When hexagonal intermetallic CaMg<sub>4</sub>Y [P-6m2] (+1.6% biaxial strain in the (0001) plane) is calculated with WC, the electronic density of states near the Fermi level (within about 0.4 eV) is 0.835 states/eV per atom, the strain energy per atom is 3.321 meV atom⁻¹ and the direction-averaged in-plane stress σ<sub>ip</sub> (positive for tension) is 1.243 GPa.
When Ba2LaCu3O7 [Pmmm] (-3% uniaxial strain along [001], other dimensions held) is calculated with optB88-vdW (remark: doubtful), the electronic density of states near the Fermi level (within about 0.4 eV) is 0.386 states/eV per atom.